- largely disordered CdTc gate electrode on amorphous HfO₂, with 2 O/nm² at the interface: r²SCAN (remark: a learned potential made the glass; this method failed its lab check) metal gate effective work function 4.395 eV
- Hf₃Re gate electrode on amorphous SiO₂: r²SCAN (remark: a learned potential made the glass) metal gate effective work function 3.596 eV, separated-electrode WF 3.348 eV, unrelaxed W_sep 2.906 J/m^2
- crystalline Zr₃MoN₄ gate electrode on amorphous HfO₂, with 2 O/nm² at the interface: r²SCAN (remark: a learned potential made the glass; this method failed its lab check) metal gate effective work function 3.984 eV
- Al₃Ir gate electrode on amorphous ZrO₂: r²SCAN (remark: a learned potential made the glass; this method failed a lab check: effective work function on HfO₂) metal gate effective work function 3.654 eV
- Ta₃Pt gate electrode on amorphous HfSiO₄: r²SCAN (remark: a learned potential made the glass; this method failed a lab check: effective work function on HfO₂) metal gate effective work function 4.270 eV
- crystalline HfAlC2 on amorphous HfO2 with 7 O/nm² between them: r²SCAN (remark: a learned potential made the glass; this method failed its lab check) metal gate effective work function 4.680 eV
- Ru₃Pb gate electrode on amorphous HfO₂: r²SCAN (remark: a learned potential made the glass; this method failed a lab check: effective work function on HfO₂) metal gate effective work function 4.393 eV
- Ta₃Zr gate electrode on amorphous HfO₂: r²SCAN (remark: a learned potential made the glass; this method failed a lab check: effective work function on HfO₂) metal gate effective work function 3.549 eV
- Ni3Mo on amorphous ZrO2: r²SCAN (remark: a learned potential made the glass; this method failed a lab check: effective work function on HfO₂) metal gate effective work function 4.376 eV
- largely disordered Tl₃Ta gate electrode on amorphous HfSiO₄: r²SCAN (remark: a learned potential made the glass; this method failed its lab check) metal gate effective work function 4.111 eV
- crystalline VW gate electrode on amorphous HfO₂, with 2 O/nm² at the interface: r²SCAN (remark: a learned potential made the glass; this method failed its lab check) metal gate effective work function 4.063 eV
- CrRu gate electrode on amorphous Al₂O₃: r²SCAN (remark: a learned potential made the glass; this method failed a lab check: effective work function on HfO₂) metal gate effective work function 4.228 eV
- crystalline TaW gate electrode on amorphous Al₂O₃: r²SCAN (remark: a learned potential made the glass; this method failed its lab check) metal gate effective work function 4.037 eV
- crystalline MoTaC2 on amorphous Al2O3 with 7 O/nm² between them: r²SCAN (remark: a learned potential made the glass; this method failed its lab check) metal gate effective work function 5.078 eV
- AlRe on amorphous Al2O3: r²SCAN (remark: a learned potential made the glass; this method failed a lab check: effective work function on HfO₂) metal gate effective work function 3.961 eV
- crystalline CrTi gate electrode on amorphous HfO₂, with 4.5 O/nm² at the interface: r²SCAN (remark: a learned potential made the glass; this method failed its lab check) metal gate effective work function 3.887 eV
- crystalline TiZrN₂ gate electrode on amorphous HfSiO₄, with 7 O/nm² at the interface: r²SCAN (remark: a learned potential made the glass; this method failed its lab check) metal gate effective work function 5.053 eV
- TaSi gate electrode on amorphous HfO₂: r²SCAN (remark: a learned potential made the glass; this method failed a lab check: effective work function on HfO₂) metal gate effective work function 4.005 eV
- crystalline Ni₃Tc gate electrode on amorphous HfO₂: r²SCAN (remark: a learned potential made the glass; this method failed its lab check) metal gate effective work function 4.498 eV
- crystalline Nb₃HfC₄ gate electrode on amorphous HfSiO₄, with 4.5 O/nm² at the interface: r²SCAN (remark: a learned potential made the glass; this method failed its lab check) metal gate effective work function 4.209 eV
- SnZn gate electrode on amorphous ZrO₂: r²SCAN (remark: a learned potential made the glass; this method failed a lab check: effective work function on HfO₂) metal gate effective work function 4.036 eV
- crystalline Mo on amorphous HfSiO4 with 7 O/nm² between them: r²SCAN (remark: a learned potential made the glass; this method failed its lab check) metal gate effective work function 5.029 eV
- Co₃Hf gate electrode on amorphous SiO₂: r²SCAN (remark: a learned potential made the glass) metal gate effective work function 3.838 eV, separated-electrode WF 3.819 eV
- MgZr gate electrode on amorphous HfO₂: r²SCAN (remark: a learned potential made the glass; this method failed a lab check: effective work function on HfO₂) metal gate effective work function 3.327 eV
- largely disordered La₃Lu gate electrode on amorphous ZrO₂: r²SCAN (remark: a learned potential made the glass; this method failed its lab check) metal gate effective work function 3.347 eV
- AlRh gate electrode on amorphous HfO₂: r²SCAN (remark: a learned potential made the glass; this method failed a lab check: effective work function on HfO₂) metal gate effective work function 3.992 eV
- crystalline Cu₃Nb gate electrode on amorphous Al₂O₃, with 2 O/nm² at the interface: r²SCAN (remark: a learned potential made the glass; this method failed its lab check) metal gate effective work function 4.552 eV
- largely disordered La₃Ir gate electrode on amorphous ZrO₂, with 2 O/nm² at the interface: r²SCAN (remark: a learned potential made the glass; this method failed its lab check) metal gate effective work function 3.538 eV
- crystalline Ta₃Zr gate electrode on amorphous HfSiO₄, with 2 O/nm² at the interface: r²SCAN (remark: a learned potential made the glass; this method failed its lab check) metal gate effective work function 3.818 eV
- largely disordered Pb₃Al gate electrode on amorphous Al₂O₃, with 4.5 O/nm² at the interface: r²SCAN (remark: a learned potential made the glass; this method failed its lab check) metal gate effective work function 4.746 eV
- crystalline NbTaN₂ gate electrode on amorphous HfO₂, with 4.5 O/nm² at the interface: r²SCAN (remark: a learned potential made the glass; this method failed its lab check) metal gate effective work function 4.597 eV
- largely disordered MoSr gate electrode on amorphous HfO₂, with 7 O/nm² at the interface: r²SCAN (remark: a learned potential made the glass; this method failed its lab check) metal gate effective work function 3.258 eV